DFT results

## (001) C6H6Cl2FeN2S2 surface in C2/c, monoclinic, terminated by S over H, from the bulk band edges
HSE results
electron affinity (EA): 1.87 eV

## (110) cubic perovskite HgCsF3 surface, terminated by half a plane of F over CsHgF, from the bulk band edges
r²SCAN results
electron affinity (EA): 5.62 eV

## Pd2OCl2 in I41/amd, (101) surface, ending in half a plane of Pd over Cl, from the bulk band edges
r²SCAN results
electron affinity (EA): 5.31 eV

## MgHgZn2Se4 in I-42m, (110) surface, ending in MgHgSe2 over Zn2Se2, from the bulk band edges
r2SCAN+rVV10 results
electron affinity (EA): 4.47 eV

## Ga4TiO8 (gallium titanium oxide) in C2/m, monoclinic, (71-1) surface plane, terminated by Ga4TiO8 over Ga4TiO8, from the bulk band edges
r²SCAN results
electron affinity (EA): 4.92 eV

## Mg2VN3 (magnesium vanadium nitride) in C2/c, monoclinic, (110) surface plane, terminated by Mg over N and Mg, from the bulk band edges
HSE results
electron affinity (EA): 2.33 eV

## TlSmSe2 (thallium samarium selenide) in R-3m, rhombohedral, (10-14) surface plane, terminated by Se over TlSm, from the bulk band edges
r2SCAN+rVV10 results
remark: 4f levels left out
electron affinity (EA): 2.88 eV

## AgAs3O8 in C2/m, (001) surface, ending in half a plane of Ag over O, from the bulk band edges
HSE results
electron affinity (EA): 4.54 eV

## (210) cubic perovskite HfSrO3 surface, terminated by HfO2 over SrO, from the bulk band edges
r²SCAN results
electron affinity (EA): 1.16 eV

## MgZnSe2 (magnesium zinc selenide) in Pmn21, orthorhombic, (122) surface plane, terminated by MgZnSe2 over MgZnSe2, from the bulk band edges
r2SCAN+rVV10 results
electron affinity (EA): 3.66 eV

## SrCa3Te4 (strontium calcium telluride) in Cmmm, orthorhombic, (221) surface plane, terminated by Ca2Te2 over SrCaTe2, from the bulk band edges
r2SCAN+rVV10 results
electron affinity (EA): 2.89 eV

## (001) KHTeOF4 surface in P21, monoclinic, terminated by O over HF, from the bulk band edges
r²SCAN results
electron affinity (EA): 1.81 eV

## (001) Si2BAs surface in I-42d, tetragonal, terminated by BAs over 2 Si, from the bulk band edges
HSE results
electron affinity (EA): 4.56 eV

## BaP8 (barium phosphide) in P-1, triclinic, (001) surface plane, terminated by P over P and BaP, from the bulk band edges
HSE results
electron affinity (EA): 3.52 eV

## KSi2P3 in C2/c, (001) surface, ending in P over K, from the bulk band edges
HSE results
electron affinity (EA): 3.12 eV

## Ba2GdCl7 (barium gadolinium chloride) in P21/c, monoclinic, (010) surface plane, terminated by Ba over Cl and Cl, from the bulk band edges
r2SCAN+rVV10 results
electron affinity (EA): 2.70 eV